compound & symmetry & method & result \\
\hline
hexagonal ZrCoGe & P-62m, no. 189 & DFT (r2SCAN) & states at the Fermi level per eV per atom of its element (Zr 4d) 0.33; states at the Fermi level per eV per atom of its element (Co 3d) 0.56; states at the Fermi level per eV per atom of its element (Ge 4s) 0.020; states at the Fermi level per eV per atom of its element (Ge 4p) 0.14 \\
orthorhombic Hf₄O & Cmce, no. 64 & DFT (r2SCAN) & states at the Fermi level per eV per atom of its element (Hf 5d) 0.48; states at the Fermi level per eV per atom of its element (O 2p) 0.026 \\
monoclinic CuAuZn₄ & C2/m, no. 12 & DFT (r2SCAN) & states at the Fermi level per eV per atom of its element (Cu 3d) 0.053; states at the Fermi level per eV per atom of its element (Au 5d) 0.044; states at the Fermi level per eV per atom of its element (Zn 3d) 0.005 \\
Ba2Pt3Sn4Ge & P-4m2 & DFT (r2SCAN) & states at the Fermi level per eV per atom of its element (Ba 5d) 0.47; states at the Fermi level per eV per atom of its element (Pt 5d) 0.23; states at the Fermi level per eV per atom of its element (Sn 5s) 0.055; states at the Fermi level per eV per atom of its element (Sn 5p) 0.43; states at the Fermi level per eV per atom of its element (Ge 4s) 0.047; states at the Fermi level per eV per atom of its element (Ge 4p) 0.28 \\
orthorhombic HfPt₂Ga₂ & Pmmn, no. 59 & DFT (r2SCAN) & states at the Fermi level per eV per atom of its element (Hf 5d) 0.65; states at the Fermi level per eV per atom of its element (Pt 5d) 0.25; states at the Fermi level per eV per atom of its element (Ga 4s) 0.044; states at the Fermi level per eV per atom of its element (Ga 4p) 0.32 \\
InTaI6 & C2/m & r²SCAN+rVV10 & states at the Fermi level per eV per atom of its element (In 5s) 0.025; states at the Fermi level per eV per atom of its element (In 5p) 0.012; states at the Fermi level per eV per atom of its element (Ta 5d) 0.21; states at the Fermi level per eV per atom of its element (I 5p) 0.013 \\
hexagonal Ca₃Ag₂AuIn₃ & P-62m, no. 189 & DFT (r2SCAN) & states at the Fermi level per eV per atom of its element (Ca 3d) 0.53; states at the Fermi level per eV per atom of its element (Ag 4d) 0.038; states at the Fermi level per eV per atom of its element (Au 5d) 0.088; states at the Fermi level per eV per atom of its element (In 5s) 0.037; states at the Fermi level per eV per atom of its element (In 5p) 0.71 \\
tetragonal Sr₂Pd₄AuGe₃ & P-4m2, no. 115 & DFT (r2SCAN) & states at the Fermi level per eV per atom of its element (Sr 4d) 0.38; states at the Fermi level per eV per atom of its element (Pd 4d) 0.28; states at the Fermi level per eV per atom of its element (Au 5d) 0.11; states at the Fermi level per eV per atom of its element (Ge 4s) 0.046; states at the Fermi level per eV per atom of its element (Ge 4p) 0.62 \\
SrPt2CuSi2 & P-3m1 & DFT (r2SCAN) & states at the Fermi level per eV per atom of its element (Sr 4d) 0.26; states at the Fermi level per eV per atom of its element (Pt 5d) 0.24; states at the Fermi level per eV per atom of its element (Cu 3d) 0.14; states at the Fermi level per eV per atom of its element (Si 3p) 0.34 \\
tetragonal LaNiRhGaP & P4/nmm, no. 129 & DFT (r2SCAN) & states at the Fermi level per eV per atom of its element (La 5d) 0.62; states at the Fermi level per eV per atom of its element (La 4f) 0.072; states at the Fermi level per eV per atom of its element (Ni 3d) 0.49; states at the Fermi level per eV per atom of its element (Rh 4d) 0.76; states at the Fermi level per eV per atom of its element (Ga 4s) 0.024; states at the Fermi level per eV per atom of its element (Ga 4p) 0.36 \\
monoclinic BaSr₂LaSe₄ & P2/m, no. 10 & r²SCAN+rVV10 & states at the Fermi level per eV per atom of its element (Ba 5d) 0.37; states at the Fermi level per eV per atom of its element (Sr 4d) 0.29; states at the Fermi level per eV per atom of its element (La 5d) 0.98; states at the Fermi level per eV per atom of its element (La 4f) 0.14; states at the Fermi level per eV per atom of its element (Se 4p) 0.036 \\
Ca2Rh5GaP2 & P4/mbm & DFT (r2SCAN) & states at the Fermi level per eV per atom of its element (Ca 3d) 0.072; states at the Fermi level per eV per atom of its element (Rh 4d) 0.30; states at the Fermi level per eV per atom of its element (Ga 4s) 0.036; states at the Fermi level per eV per atom of its element (Ga 4p) 0.22; states at the Fermi level per eV per atom of its element (P 3p) 0.17 \\